Simulation summary

ωB97M-V//ωB97X-D3(BJ) run on gaseous NiO(OH), name: hydroxooxonickel (remark: not checked against measurements; spin-contaminated) finished: vertical ionization energy = 10.76 eV
CCSD(T)//ωB97X-D3(BJ) run on gaseous AlMe2(O2CH), name: (formato)dimethylaluminium (remark: not checked against measurements) finished: vertical ionization energy = 10.09 eV, IE_ad = 9.17 eV